| Formula | Symmetry | Case | Functional | Density of states within about 0.4 eV of the Fermi energy [states/eV per atom] |
|---|---|---|---|---|
| TiNb10 | C2/m | Mo substituting for Nb (site 1 of 5), 1 in 30 | DFT-HSE06 | 1.160 |
| cubic Mo (molybdenum) | Im-3m, no. 229 | substitutional Si (SiMo), substitution level 1/32 | HSE12s | 0.450 |